Simulation summary

Formula, Case, Functional, Remark, Result
fluorine substituting for oxygen in amorphous gallium zinc oxide with Ga:Zn = 5:1, "at an O site originally bonded to Ga at 1.80 Å, Ga at 1.83 Å, Zn at 2.03 Å, Fermi level at the conduction band minimum, against ½F2 and ½O2", HISS, a learned potential made the glass; not checked against measurements; one site in one model, "E_form, charge state +1 0.21 eV"
atomic Ru adsorbed on Ru(0001) precovered with 1.9 C6H6 per nm², 1.59 nm² cell, RPBE//rev-vdW-DF2, the same calculation in rev-vdW-DF2 missed its lab check on clean surfaces, formation energy with solid elemental Ru as reference 1.81 eV
SiBrCl2 adsorbed on Si-terminated hexagonal MoSi2(10-11), -, RPBE//rev-vdW-DF2, the same calculation in rev-vdW-DF2 missed its lab check, formation energy w.r.t. HCl(g) + SiH₄(g) + HBr(g) + H₂(g) -1.98 eV
cyclo[CCCHCHCH] adsorbed on Si/Ti-terminated C54-TiSi2(131) (axes a < b < c), -, RPBE//rev-vdW-DF2, the same calculation in rev-vdW-DF2 missed its lab check, formation energy relative to CH₄(g) and H₂(g) 6.14 eV